Simulation summary

PBEsol ΔSCF on r2SCAN+rVV10 geometries run on bare Pd(111) surface, B atom (in B2H5; bonded to 3 H and B, and to 2 Pd of the surface; one of 2 alike) of reacted B2H6 (split into B2H5 (on Pd) and H (on Pd)), at a coverage of 0.95/nm² (remark: not checked against measurements; other products may be lower) finished: EB(B 1s) + Φ(adsorbate-free surface) − EB(B 1s, B bonded to 4 H and B in B2H6 gas) = -2.64 eV
HSE06 ΔSCF on r2SCAN geometries run on hexagonal BN, Si–vacancy defect pair (Si_{B}–V_{B}), at the measured lattice, charge 0, atom: B with 2 N at 1.41 to 1.44 Å and 1 Si at 2.00 Å, 2.0 Å from the defect (remark: such values missed their lab check, which had only other elements) finished: B 1s core-level shift relative to the perfect crystal = -1.26 eV